Simulation summary

r²SCAN run on P-substituted Si₃Ge (P-4m2 host, 2.08% P occupancy of the Si sites, 7.5×10²⁰ dopants per cm³), ordered alloy, periodic array of neutral dopants, site beside 4 Si, at the undoped r2SCAN lattice, a competing form, moved to the site beside 2 Si and 2 Ge, site symmetry mm2 (remark: not checked against measurements) finished: energy relative to the preferred form with site symmetry -42m = 0.020 eV, mean nearest-neighbor distance of P = 2.380 Å, shortest nearest-neighbor distance of P = 2.344 Å, longest nearest-neighbor distance of P = 2.417 Å, displacement of P from the lattice site = 0.01 Å